Simulation summary

Within r2SCAN meta-GGA, the recoil ejection of Si(NH2) from the surface of rearranged form of α-cristobalite SiO2(101) with NH2 (kick along the outward normal to the group Si(NH2) as a whole, which has 3 Si-O bonds to the surface and whose Si lies 2.35 Å below the highest atom, 1.63 nm² cell at 0 K) is found to have a pre-kick mean Si-O bond length to the surface of 1.62 Å, a length of the group's internal Si-N bond before the kick of 1.70 Å, a group-internal mean N–H bond length, pre-kick of 1.02 Å, a Q_Bader(group) before recoil of 2.44 e, a net Bader charge of the kicked silicon atom prior to recoil of 3.20 e and a mean Bader charge on the bonded O neighbors before the kick of -1.62 e.